First-principles data

| Formula | Method | Remark | Result |
|---|---|---|---|
| gas-phase reaction HfCp2(OtBu)2 → HfCp2(OH)(OtBu) + Me2C=CH2 | r2SCAN-D4//PBE0-D3(BJ) | not checked against measurements | one-step enthalpic barrier at 298 K 225.7 kJ mol⁻¹ |
| the gas-phase silylation SiCl4 + SiH4 → SiH3SiCl3 + HCl | r2SCAN-D4//ωB97X-D3(BJ) | not checked against measurements | ΔH‡(298 K) relative to separated reactants on the singlet surface 244.3 kJ mol⁻¹ |
| gas-phase reaction SiCl4 + H2S → SiCl3(SH) + HCl | CCSD(T)//PBE0-D3(BJ) | not checked against measurements; the barrier from the reactants' complex may be much higher | one-step activation enthalpy at 298 K relative to the separated reactants 169.1 kJ mol⁻¹ |
| gas-phase reaction Ti(NMe2)(OMe)3 → TiH(OMe)3 + MeN=CH2 | PBE0-D3(BJ) | not checked against measurements; the saddle lies below the separated products | one-step enthalpic barrier at 298 K 194.9 kJ mol⁻¹; one-step activation entropy at 298 K and 1 bar -20 J/(mol K) |